crystal; system; theory; remark; result
amorphous SiO2 with 4.1 OH per nm²; "reaction O-H* + MoO2Cl2 → O-MoO2Cl* + HCl at a full inhibitor layer of pyridine (bound by pyridine → pyridine*; 2.1 per nm²), 1.45 nm² cell, gas at 10 Pa"; transition-state theory on ωB97M-V//r²SCAN+rVV10; "not checked against measurements; one patch of a glass that a learned potential made; the slab has a lower form; with estimated vibrations"; "base-10 logarithm of the per-site net rate in s⁻¹ at 250 °C, assuming no competing reactions -0.7; base-10 logarithm of the per-site net rate in s⁻¹ at 400 °C, assuming no competing reactions -0.6; base-10 logarithm of the per-site net rate in s⁻¹ at 550 °C, assuming no competing reactions -0.5"
amorphous HfO₂ surface bearing 6.7 OH groups per nm²; "reaction O-H* + HfCl4 → O-HfCl3* + HCl at a full inhibitor layer of trimethoxy(propyl)silane (bound by Si(nPr)(OMe)3 + H* → SiC5H13O2* + CH4O; 2.5 per nm²), 1.19 nm² supercell, gas pressure 10 Pa"; transition-state theory on optB88-vdW//r²SCAN+rVV10; "not checked against measurements; from a constrained structure, not a true saddle; one patch of a glass that a learned potential made; the true top may be higher; with estimated vibrations"; "base-10 logarithm of the per-site net rate in s⁻¹ at 150 °C, assuming no competing reactions -7.1; base-10 logarithm of the per-site net rate in s⁻¹ at 250 °C, assuming no competing reactions -5.8; base-10 logarithm of the per-site net rate in s⁻¹ at 350 °C, assuming no competing reactions -5.1"
amorphous Ta₂O₅ surface bearing 4.7 OH groups per nm²; "reaction O-H* + MoO2Cl2 → O-MoOCl2(OH)* at a full inhibitor layer of butylphosphonic acid (bound by BuPO3H2 + OH* → PC4H10O3* + H2O; 4.7 per nm²), less one molecule per cell,, 1.27 nm² supercell, gas pressure 10 Pa"; transition-state theory on optB88-vdW//r²SCAN+rVV10; "not checked against measurements; a surface atom is drawn up, over an unknown barrier; an unconfirmed saddle; one patch of a glass that a learned potential made; the product can fall back, so it assumes a further step that takes 1 s; the reference layer relaxed to a lower form; the slab has a lower form; with estimated vibrations"; "base-10 logarithm of the per-site net rate in s⁻¹ at 250 °C, assuming no competing reactions -13.7; base-10 logarithm of the per-site net rate in s⁻¹ at 400 °C, assuming no competing reactions -13.7; base-10 logarithm of the per-site net rate in s⁻¹ at 550 °C, assuming no competing reactions -13.7"
clean (0001) surface of ruthenium; "reaction MoCl5 → MoCl5* (between the inhibitors) at a full inhibitor layer of ethanol (bound by EtOH → C2H5O* + ½ H2; 5.7 per nm²), 1.57 nm² supercell, gas pressure 10 Pa"; transition-state theory on rev-vdW-DF2//r²SCAN+rVV10; "not checked against measurements; from a constrained structure, not a true saddle; the adsorbed precursor is ionized, so this holds only at about one per cell; the inhibitors move aside, over an unknown barrier; the top may be a constrained point on the way into the layer; with estimated vibrations"; "base-10 logarithm of the per-site net rate in s⁻¹ at 250 °C, assuming no competing reactions 4.1; base-10 logarithm of the per-site net rate in s⁻¹ at 400 °C, assuming no competing reactions 1.8; base-10 logarithm of the per-site net rate in s⁻¹ at 550 °C, assuming no competing reactions -1.2"
a-Si₃N₄ surface bearing 4.3 NH₂ groups and 4.3 NH groups per nm²; "reaction [C5H7O2]* + Ru(dmbd)(CO)3 → [C5H7O2]Ru(dmbd)(CO)2* + CO (Ru(dmbd)(CO)3 = tricarbonyl(2,3-dimethylbutadiene)ruthenium) at a full inhibitor layer of acetylacetone (enol) (bound by Hacac + NH2* → C5H7O2* + NH3; 3.4 per nm²), less one molecule per cell,, 1.16 nm² supercell, gas pressure 10 Pa"; transition-state theory on r²SCAN+rVV10; "not checked against measurements; an unconfirmed saddle; its edge-sharing tetrahedra may be unusually reactive; one patch of a glass that a learned potential made; the slab has a lower form; with estimated vibrations"; "base-10 logarithm of the per-site net rate in s⁻¹ at 150 °C, assuming no competing reactions -13.9; base-10 logarithm of the per-site net rate in s⁻¹ at 250 °C, assuming no competing reactions -11.3; base-10 logarithm of the per-site net rate in s⁻¹ at 350 °C, assuming no competing reactions -9.6"
Si0.5Ge0.5(100)-(2×1), with one Cl on each dimer atom; reaction Cl* + SiHCl3 → H* + SiCl4, 1.22 nm² cell, gas at 10 Pa; transition-state theory on r²SCAN+rVV10; "this method missed its lab check on sticking probabilities; one random arrangement of the alloy"; "base-10 logarithm of the per-site net rate in s⁻¹ at 150 °C, assuming no competing reactions -18.4; base-10 logarithm of the per-site net rate in s⁻¹ at 250 °C, assuming no competing reactions -14.9; base-10 logarithm of the per-site net rate in s⁻¹ at 350 °C, assuming no competing reactions -12.6; base-10 logarithm of the per-site net rate in s⁻¹ at 450 °C, assuming no competing reactions -10.8"
bare TiN(100); "reaction Mo(PhEt)2 → C16H19Mo* + H* (by C-H scission, with the H going to the surface's N; Mo(PhEt)2 = bis(ethylbenzene)molybdenum), 1.16 nm² cell, gas at 10 Pa"; transition-state theory on optB88-vdW//r²SCAN+rVV10; "r2SCAN+rVV10 missed its lab check on sticking probabilities; a structure isn't fully relaxed; crowded by its periodic images; the product can fall back, so it assumes a further step that takes 1 s; with estimated vibrations"; "base-10 logarithm of the per-site net rate in s⁻¹ at 150 °C, assuming no competing reactions -10.6; base-10 logarithm of the per-site net rate in s⁻¹ at 250 °C, assuming no competing reactions -10.6; base-10 logarithm of the per-site net rate in s⁻¹ at 350 °C, assuming no competing reactions -11.2; base-10 logarithm of the per-site net rate in s⁻¹ at 450 °C, assuming no competing reactions -11.6"
clean (110) surface of molybdenum; "reaction MoO2Cl2 → MoO2Cl* + Cl* at a full inhibitor layer of butylphosphonic acid (bound by BuPO3H2 → PC4H10O3* + ½ H2; 5.9 per nm²), 1.54 nm² supercell, gas pressure 10 Pa"; transition-state theory on optB88-vdW//r²SCAN+rVV10; "not checked against measurements; from a constrained structure, not a true saddle; its electronic state is in doubt; the adsorbed precursor is ionized, so this holds only at about one per cell; the final products' energy is unknown; the inhibitors move aside, over an unknown barrier; with estimated vibrations"; "base-10 logarithm of the per-site net rate in s⁻¹ at 250 °C, assuming no competing reactions -51.9; base-10 logarithm of the per-site net rate in s⁻¹ at 400 °C, assuming no competing reactions -40.6; base-10 logarithm of the per-site net rate in s⁻¹ at 550 °C, assuming no competing reactions -33.4"